Computed values

- bare Co(0001), surface Co atom (bonded to 9 Co, and to C of the adsorbate; 0.1 Å above the adsorbate-free surface's top heavy atom; one of 6 alike) beside reacted AlMe3 (split into CH3Al (on Co) and 2 × CH3 (on Co)), coverage 1.19 per nm²: PBEsol ΔSCF on r2SCAN+rVV10 geometries (remark: its lab check passed, but had no case like this; other products may be lower; about the mean of a spin-split line) Co 2p3/2 chemical shift referenced to the substrate's own Co 2p3/2 line -0.10 eV
- clean Si-Co-Si trilayer-terminated CoSi2(111), surface Co atom (bonded to 7 Si; 0.7 Å below the surface's top heavy atom; one of 9 alike): RPBE ΔSCF on r2SCAN+rVV10 geometries (remark: its lab check passed, but had no case like this) Co 2p3/2 chemical shift referenced to the substrate's own Co 2p3/2 line -0.31 eV